compound & symmetry & method & shear modulus [GPa] & Young's modulus [GPa] & Poisson ratio & density [g/cm³] & hydrostatic bulk modulus [GPa] & universal anisotropy index \\
\hline
ScNbPd6 & P4/mmm & r²SCAN & 89.1 & 230 & 0.29 & 10.4 & 186 & 0.28 \\
Mn3V2Si3O12 & P-1 & r2SCAN+U & 63.0 & 167 & 0.33 & 4.34 & 162 & 0.05 \\
La3Zn2Al4 & C2/m & r²SCAN & 42.1 & 103 & 0.22 & 4.97 & 58.4 & 0.99 \\
intermetallic Hf$_{3}$MnRh$_{2}$ & P4/mmm & r²SCAN & 70.2 & 187 & 0.33 & 13.2 & 186 & 0.18 \\